DFT results

Task: estimate the r2SCAN+rVV10 result for GaOCl (Pmmn, orthorhombic).
Answer: electron band mass 0.37 m_e

Q: What does DFT (r2SCAN) give for Ag2ZnAuF6 (P-1, triclinic)?
A: The electron band mass is 3.50 m_e.